Computed values

1. isolated neutral C–Cl atom pair, lowest electronic state found, positive if the Cl end is positive: scalar-relativistic r2SCAN dipole moment (0.8 Å apart) 2.56 D, dipole moment (0.9 Å apart) 2.72 D, dipole moment (1 Å apart) 2.90 D, dipole moment (1.1 Å apart) 3.02 D, dipole moment (1.2 Å apart) 3.02 D, dipole moment (1.3 Å apart) 2.88 D
2. gaseous HfI4: PBE0-D3(BJ) dipole moment 0.00 D, HOMO energy -7.90 eV, theoretical HOMO-LUMO gap 5.34 eV, zero-point energy 6.4 kJ/mol, standard entropy at 298 K 426 J/(mol K)
3. gaseous AlMe3(C2H4): PBE0-D3(BJ) dipole moment 2.22 D, HOMO energy -7.18 eV, theoretical HOMO-LUMO gap 6.14 eV, zero-point energy 419.4 kJ/mol, standard entropy at 298 K 434 J/(mol K), harmonic wavenumber of the strongest infrared band 743 cm-1
4. isolated neutral Se–Cs atom pair, lowest electronic state found, positive if the Cs end is positive: scalar-relativistic r2SCAN dipole moment (1.3 Å apart) 0.77 D, dipole moment (1.4 Å apart) 1.21 D, dipole moment (1.5 Å apart) 1.72 D, dipole moment (1.6 Å apart) 2.29 D, dipole moment (1.8 Å apart) 1.55 D, dipole moment (2 Å apart) 3.58 D
5. isolated neutral Be–Ba atom pair, lowest electronic state found, positive if the Ba end is positive: scalar-relativistic r2SCAN dipole moment (0.4 Å apart) 1.39 D, dipole moment (0.45 Å apart) 4.51 D, dipole moment (0.5 Å apart) 3.57 D, dipole moment (0.6 Å apart) 0.71 D, dipole moment (0.7 Å apart) -0.45 D, dipole moment (0.8 Å apart) 0.84 D
6. gaseous AlCpH2, name: (cyclopentadienyl)dihydridoaluminium: ωB97M-V without VV10//ωB97X-D3(BJ) dipole moment 1.88 D
7. gaseous AsH2(SiH3): PBE0-D3(BJ) dipole moment 0.30 D, HOMO energy -7.60 eV, theoretical HOMO-LUMO gap 7.17 eV, zero-point energy 105.2 kJ/mol, standard entropy at 298 K 294 J/(mol K), harmonic wavenumber of the strongest infrared band 884 cm-1
8. gaseous SnEtCl2, name: dichloro(ethyl)tin: ωB97M-V without VV10//ωB97X-D3(BJ) dipole moment 3.67 D
9. isolated neutral Fe–La atom pair, lowest electronic state found, positive if the La end is positive: scalar-relativistic r2SCAN dipole moment (0.3 Å apart) 1.36 D, dipole moment (0.35 Å apart) 1.04 D, dipole moment (0.4 Å apart) -0.01 D, dipole moment (0.45 Å apart) 0.04 D, dipole moment (0.5 Å apart) 0.47 D, dipole moment (0.6 Å apart) 0.67 D
10. gaseous ZrF3: ωB97X-D3(BJ) dipole moment 0.03 D
11. an isolated pair of neutral F and Te atoms, lowest electronic state found, positive if the Te end is positive: scalar-relativistic r2SCAN dipole moment (0.2 Å apart) 4.14 D, dipole moment (0.25 Å apart) 3.75 D, dipole moment (0.3 Å apart) 2.36 D, dipole moment (0.35 Å apart) 0.75 D, dipole moment (0.4 Å apart) 0.57 D, dipole moment (0.45 Å apart) 1.21 D
12. gaseous TiCp(NMe2)3: PBE0-D3(BJ) dipole moment 0.30 D, HOMO energy -5.57 eV, theoretical HOMO-LUMO gap 4.82 eV, zero-point energy 867.5 kJ/mol, standard entropy at 298 K 587 J/(mol K), harmonic wavenumber of the strongest infrared band 2966 cm-1